Within r²SCAN, Na2AuSn3 in P63/mmc is found to have a volume-specific absorption cross-section σ_abs/V of a small sphere in H₂O (400–700 nm) of 9.4 μm²/μm³ and a volume-specific absorption cross-section σ_abs/V of a small sphere in H₂O (700–1350 nm) of 2.6 μm²/μm³.